First-principles data

With r²SCAN, we obtain for B migration by the interstitial mechanism in TiSi2 in Cmcm (on the way B takes a site of Si and pushes that atom out, at the highest saddle for diffusion along [001], B next to 2 Ti and 4 Si) a d$_{min}$(B-Ti) of 1.99 Å, a d$_{min}$(B-Si) of 2.11 Å, a d(B–nearest ideal Ti site) of 1.66 Å and a jump length of B of 1.15 Å.